bare Rh(111) surface, ordered monolayer of the phosphonic acid C6H2F5O3P (R-PO(OH)2 → RPO3H* + ½ H2, R = pentafluorophenyl) by optB88-vdW on rev-vdW-DF2 geometries (remark: not checked against measurements; a small difference, which magnifies errors) → reaction energy per additional molecule as coverage goes from 2.68 to 3.22 nm⁻² (negative if favourable) -2.9 eV, reaction energy per additional molecule as coverage goes from 3.22 to 4.02 nm⁻² (negative if favourable) -3.0 eV
bare rutile TiO2(110), ordered monolayer of the phosphonic acid C6H6F9O3P (R-PO(OH)2 → RPO3H* + H*, R = 1H,1H,2H,2H-perfluorohexyl, H* on a surface anion) by rev-vdW-DF2 (remark: not checked against measurements; sensitive to the slab's thickness; a small difference, which magnifies errors; at one density or more, protons moved, so the layer isn't quite the equation's product) → reaction energy per additional molecule as coverage goes from 2.61 to 3.49 nm⁻² (negative if favourable) -1.7 eV
bare Ni(111) surface, ordered monolayer of the phosphonic acid C11H26NO3P (R-PO(OH)2 → RPO3H* + ½ H2, R = 11-aminoundecyl) by r²SCAN+rVV10 on rev-vdW-DF2 geometries (remark: not checked against measurements; a small difference, which magnifies errors) → reaction energy per additional molecule as coverage goes from 3.21 to 3.85 nm⁻² (negative if favourable) -2.5 eV, reaction energy per additional molecule as coverage goes from 3.85 to 4.81 nm⁻² (negative if favourable) -3.0 eV
bare AlN(10-10), ordered monolayer of C6H6O (R-OH → RO* + H*, R = phenyl, H* on a surface anion) by rev-vdW-DF2 (remark: not checked against measurements; a small difference, which magnifies errors) → reaction energy per additional molecule as coverage goes from 2.59 to 3.24 nm⁻² (negative if favourable) -3.9 eV, reaction energy per additional molecule as coverage goes from 3.24 to 4.32 nm⁻² (negative if favourable) -2.3 eV
pristine Ta-terminated θ-TaN (0001) surface, ordered monolayer of the phosphonic acid C10H6F17O3P (R-PO(OH)2 → RPO3H* + ½ H2, R = 1H,1H,2H,2H-perfluorodecyl) by optB88-vdW on rev-vdW-DF2 geometries (remark: not checked against measurements; the uncoated surface has a lower, rebuilt form; a small difference, which magnifies errors; at one density or more, a head's P has sunk onto the metal, so it's no plain phosphonate; at one density or more, a packing that reacted further is lower, so the layer may not last; at one density or more, a proton has passed between the heads, so the equation gives their average form) → reaction energy per additional molecule as coverage goes from 3.36 to 3.84 nm⁻² (negative if favourable) -8.7 eV
bare Pd(111), ordered monolayer of the amine C10H6F17N (R-NH2 → RNH2*, R = 1H,1H,2H,2H-perfluorodecyl) by BEEF-vdW on rev-vdW-DF2 geometries (remark: not checked against measurements; r2SCAN+rVV10's magnetism here may be an artefact; a small difference, which magnifies errors) → reaction energy per additional molecule as coverage goes from 2.54 to 3.05 nm⁻² (negative if favourable) -0.3 eV, reaction energy per additional molecule as coverage goes from 3.05 to 3.81 nm⁻² (negative if favourable) -1.8 eV
α-Al2O3(0001) hydroxylated to 15.3 bridge-bonded OH per nm², ordered monolayer of the silanetriol C11H24O3Si (O-H* + R-Si(OH)3 → O-Si(OH)2R* + H2O, R = undec-10-enyl) by optB88-vdW on rev-vdW-DF2 geometries (remark: not checked against measurements; the silanes aren't cross-linked; a small difference, which magnifies errors) → reaction energy per additional molecule as coverage goes from 3.41 to 5.11 nm⁻² (negative if favourable) -0.5 eV
bare Cu(110) surface, ordered monolayer of the thiol C18H38S (R-SH → RS* + ½ H2, R = octadecyl) by BEEF-vdW on rev-vdW-DF2 geometries (remark: not checked against measurements; without the metal adatoms that real thiolates bind; a thicker slab binds a little more weakly; a small difference, which magnifies errors) → reaction energy per additional molecule as coverage goes from 3.72 to 4.46 nm⁻² (negative if favourable) -0.6 eV, reaction energy per additional molecule as coverage goes from 4.46 to 5.58 nm⁻² (negative if favourable) -1.4 eV